HISS+SOC gives the (110) surface of Cs2Zn2STe2 [C2/m] (12.4 Å film) a calculated direct gap E_g,dir of 3.096 eV.

r²SCAN+D4 gives the (110) surface of BaSrCdAs2 [Cmc21] (8.7 Å film) a calculated direct gap E_g,dir of 1.020 eV.

HSE03 gives the (010) CsCl₂ surface [C2/m] (11.8 Å film) a calculated direct gap E_g,dir of 2.454 eV.

MS1 predicts that HgZn2SSe2 [Imm2] has a calculated direct gap E_g,dir of 0.714 eV.